First-principles data

Formula, Functional, Remark, Dissociation energy at 0 K [eV]
SiOFBr⁻(g) → SiFBr⁻(g) + O(g), ωB97M-V//ωB97X-D3(BJ), not checked against measurements, 6.17
GeF₂(NH₂)⁺ + NH₂ dissociation channel of isolated GeF₂(NH₂)₂⁺, ωB97M-V//ωB97X-D3(BJ), not checked against measurements, 2.35
gas-phase reaction Ti(SH)₃⁻ → Ti(SH)₂ + SH⁻, ωB97M-V//ωB97X-D3(BJ), not checked against measurements, 2.97
the gas-phase dissociation Ru(EtCp)(CO)⁺ → Ru(EtCp)⁺ + CO, ωB97M-V//ωB97X-D3(BJ), not checked against measurements, 1.53